DFT results

Crystal & Space group & Method & Result \\
\hline
ScZr2N3 & #71 & r2SCAN meta-GGA & equilibrium crystal shape (ECS) elongation 1.02; flatness of the equilibrium crystal shape 1; surface energy weighted by Wulff facet area fractions 1.574 J/m^2; formation energy of a 5 nm nanoparticle -1.880 eV per atom; equilibrium morphology sphericity 0.81 \\
Hf5Sn4 & #193 & r2SCAN+rVV10 & equilibrium crystal shape (ECS) elongation 1; flatness of the equilibrium crystal shape 1.06; Wulff area fraction of the main facet family 50 %; surface energy weighted by Wulff facet area fractions 1.656 J/m^2; formation energy of a 5 nm nanoparticle -0.207 eV per atom; equilibrium morphology sphericity 0.96 \\
Nb4VNi4P4 & #87 & r2SCAN meta-GGA & equilibrium crystal shape (ECS) elongation 1.06; flatness of the equilibrium crystal shape 1; Wulff area fraction of the main facet family 28 %; surface energy weighted by Wulff facet area fractions 2.17 J/m^2; formation energy of a 5 nm nanoparticle -0.700 eV per atom; equilibrium morphology sphericity 0.96 \\
Y3ZrN4 & #65 & r2SCAN meta-GGA & equilibrium crystal shape (ECS) elongation 1.03; flatness of the equilibrium crystal shape 1; surface energy weighted by Wulff facet area fractions 1.225 J/m^2; formation energy of a 5 nm nanoparticle -1.812 eV per atom; equilibrium morphology sphericity 0.81 \\